uncovered (111) face of copper, surface Cu atom (bonded to 9 Cu, and to C of the adsorbate; 0.1 Å above the adsorbate-free surface's top heavy atom; one of 3 alike) beside intact adsorbed benzaldehyde, coverage 1.14 per nm² / r2SCAN on r2SCAN+rVV10 geometries / Bader charge on Cu in the ground state 0.11 e / Bader charge on Cu in the core-hole state, including the charge of the hole 0.60 e / initial-state ΔBE(Cu 2p3/2) range across like atoms (max − min) 0.14 eV
interstitial Cu impurity in hydrogenated silicon carbonitride dielectric (amorphous SiCN:H, [H] = 21 at.%), charge 0, mean over cells / r²SCAN (remark: the glass is a bond-switching model; charge or spin leaves the guest in some cells) / Bader charge of Cu at the transition state of migration 0.58 e / N↑ − N↓ at the saddle point of migration 1 μB / dNN(Cu) at the migration transition state 1.83 Å / E_strain(TS) of the amorphous host, migration -0.19 eV